Calculated properties

According to rev-vdW-DF2, the Ti(NH)I₂ adsorbate on the N/Ti-terminated TiN(100) facet has a shortest interfacial Ti–N bond, adsorbate Ti to surface N of 1.98 Å, a d_min(Ti_ads-Ti_surf) of 2.80 Å, a shortest interfacial I–Ti bond, adsorbate I to surface Ti of 3.09 Å, a shortest interfacial N–Ti bond, adsorbate N to surface Ti of 2.04 Å, a r(Ti–I) within the adsorbate of 2.68 Å and a r(Ti–N) within the adsorbate of 1.80 Å.